Calculated properties

hcp Ta (P63/mmc)
functional: EAM (force field)
remark: doubtful: it relaxed to a cell whose proportions differ from the given one's by over 8%
energy relative to the P42/mnm structure: 61.21 meV/atom